Calculated properties

At the SevenNet-0 (machine-learned potential) level, Ti7Nb3Si6 (#189) shows a stiffness matrix element C44 of 40.25 GPa and a Voigt-Reuss-Hill Poisson ratio ν_VRH of 0.337.
At the DFT-PBE level, In2CTe (R3m) (remark: doubtful) shows a stiffness matrix element C44 of 9.65 GPa, a Voigt-Reuss-Hill Poisson ratio ν_VRH of 0.308, a polycrystalline longitudinal sound velocity of 3.455 km s⁻¹, a transverse wave speed cT in a polycrystalline solid of 1.818 km s⁻¹ and a Debye temperature from elastic constants of 205.2 K.